Calculations on Fe2CoRh6 in Fmmm with r²SCAN yield a Fe 3d contribution to N(EF) in states per eV per Fe atom of 0.54, a Co 3d contribution to N(EF) in states per eV per Co atom of 0.88 and a Rh 4d contribution to N(EF) in states per eV per Rh atom of 1.29.